Simulation summary

Ti2CoNi2Si4 [P3m1, no. 156], (11-20) facet, 7.7 Å slab; r²SCAN; surface energy: 2.2 J/m2
Zr2CoGa3 [P63/mmc], (10-10) surface, 9.0 Å film; MACE-MPA-0 (machine-learned potential); surface energy: 1.6 J/m2
ScCoFeGe2 [I-4m2, no. 119], (100) facet, 5.8 Å slab; r²SCAN (remark: doubtful: the cell isn't fully relaxed); surface energy: 1.7 J/m2
Ti2Ru5Al3 [P2/m], (110) surface, 11.1 Å film; HSE (remark: doubtful: it includes the strain energy of another functional's geometry); surface energy: 3.0 J/m2
Rb2KRhF6 [Fm-3m], (110) surface, 12.6 Å film; vdW-DF3-opt1 (remark: doubtful: it includes the strain energy of another functional's geometry); surface energy: 0.4 J/m2
LaRu2Ge2 [I4/mmm, no. 139], (100) facet, 6.4 Å slab; r2SCAN+SOC; surface energy: 1.9 J/m2
SrPt2SnAs [P21/m], (010) surface, 8.9 Å film; rMS-RPBEl; surface energy: 0.7 J/m2
HfTaCN [P3m1, no. 156], (11-20) facet, 7.7 Å slab; PET-MAD-S 1.6 (machine-learned potential); surface energy: 3.2 J/m2